PBE run on K3Bi4As3 in P-3 finished: volumetric mass density = 4.62 g/cm3, energy relative to competing phases = 58 meV atom⁻¹, cohesive energy per atom = 2.42 eV per atom
r2SCAN+rVV10 run on LiEuP in P63/mmc finished: volumetric mass density = 5.18 g/cm3, energy relative to competing phases = 5 meV atom⁻¹, cohesive energy per atom = 3.70 eV per atom, DOS at the Fermi level = 0.23 per eV per atom
PBE run on shortite C3Ca2Na2O9 finished: volumetric mass density = 2.53 g/cm3, energy relative to competing phases = -8 meV atom⁻¹, cohesive energy per atom = 5.68 eV per atom; vs measured: density 2.61 g/cm³ (shortite, 298 K, X-ray)
r2SCAN run on BeB2C2 in P3m1 finished: volumetric mass density = 2.25 g/cm3, cohesive energy per atom = 6.27 eV per atom, DOS at the Fermi level = 0.09 per eV per atom
r2SCAN run on PaRu2Tl in Fm-3m, No. 225 finished: volumetric mass density = 14.17 g/cm3, energy relative to competing phases = 160 meV atom⁻¹, cohesive energy per atom = 5.46 eV per atom, DOS at the Fermi level = 0.29 per eV per atom
r2SCAN run on CuMn(PO4)2 in P-1 finished: volumetric mass density = 3.96 g/cm3, energy relative to competing phases = 15 meV atom⁻¹, cohesive energy per atom = 5.04 eV per atom
r2SCAN run on YCuAl in P-62m finished: volumetric mass density = 5.22 g/cm3, energy relative to competing phases = -64 meV atom⁻¹, cohesive energy per atom = 4.35 eV per atom, DOS at the Fermi level = 0.60 per eV per atom
r2SCAN+U run on CoF6Sn in R-3, No. 148 finished: volumetric mass density = 4.51 g/cm3, energy relative to competing phases = -73 meV atom⁻¹
r2SCAN+rVV10 run on H2MgO4Si in P21/c, No. 14 finished: volumetric mass density = 3.50 g/cm3, energy relative to competing phases = 126 meV atom⁻¹, cohesive energy per atom = 5.08 eV per atom; vs measured: H2MgO4Si (phase H, Pnnm): density 3.47 g/cm³
r2SCAN+U+rVV10 run on AgVOF5 in P4 finished: volumetric mass density = 3.68 g/cm3, energy relative to competing phases = 74 meV atom⁻¹
r2SCAN+rVV10 run on BaKNa4Sb3 in P4/mmm, No. 123 finished: volumetric mass density = 3.82 g/cm3, cohesive energy per atom = 2.46 eV per atom
r2SCAN+rVV10 run on Ba5Cl6O4Si in C2/c, No. 15 finished: volumetric mass density = 4.22 g/cm3, energy relative to competing phases = -1 meV atom⁻¹, cohesive energy per atom = 5.36 eV per atom
r2SCAN run on Cs5I4O2Sc in P-1, No. 2 finished: volumetric mass density = 3.80 g/cm3, energy relative to competing phases = 43 meV atom⁻¹, cohesive energy per atom = 3.63 eV per atom
r2SCAN run on Cd2PtY in Pmmn, No. 59, spin polarisation off finished: volumetric mass density = 9.76 g/cm3, cohesive energy per atom = 3.66 eV per atom, DOS at the Fermi level = 0.57 per eV per atom
r2SCAN+U run on LiO2Ti in I41/a, No. 88 finished: volumetric mass density = 3.80 g/cm3, energy relative to competing phases = 19 meV atom⁻¹; vs measured: LiO2Ti (Fm-3m): density 3.8 g/cm³ (powder, cubic, disordered Li and Ti)
r2SCAN+U run on Fe2Li4O9Ti2 in Cmmm, No. 65 finished: volumetric mass density = 3.76 g/cm3, energy relative to competing phases = 56 meV atom⁻¹
r2SCAN run on ScMgNiAl in Cmc21 finished: volumetric mass density = 3.76 g/cm3, cohesive energy per atom = 3.89 eV per atom, DOS at the Fermi level = 0.51 per eV per atom
PBE run on K2FeCl6 in I4/mmm finished: volumetric mass density = 2.41 g/cm3, energy relative to competing phases = 22 meV atom⁻¹, cohesive energy per atom = 2.97 eV per atom
r2SCAN run on F6Mg2NaTl in P4/mmm, No. 123 finished: volumetric mass density = 5.12 g/cm3, energy relative to competing phases = 27 meV atom⁻¹, cohesive energy per atom = 4.45 eV per atom
vdW-DF3-opt2 run on LiDyS2 in P63mc finished: volumetric mass density = 4.85 g/cm3, energy relative to competing phases = 25 meV atom⁻¹
r2SCAN+rVV10 run on Nb4SiTe4 in Ibam finished: volumetric mass density = 6.36 g/cm3, energy relative to competing phases = -97 meV atom⁻¹, cohesive energy per atom = 5.37 eV per atom, DOS at the Fermi level = 0.12 per eV per atom
r2SCAN run on B6MgV2 in R-3m, No. 166 finished: volumetric mass density = 4.34 g/cm3, energy relative to competing phases = -22 meV atom⁻¹, cohesive energy per atom = 5.95 eV per atom, DOS at the Fermi level = 0.11 per eV per atom
r2SCAN+rVV10 run on Mg2O4Pt in Imma, No. 74 finished: volumetric mass density = 6.65 g/cm3, energy relative to competing phases = 11 meV atom⁻¹, cohesive energy per atom = 5.06 eV per atom
r2SCAN+rVV10 run on (H3O)K3(HSO4)4 in P1 finished: volumetric mass density = 2.32 g/cm3, energy relative to competing phases = 9 meV atom⁻¹, cohesive energy per atom = 4.11 eV per atom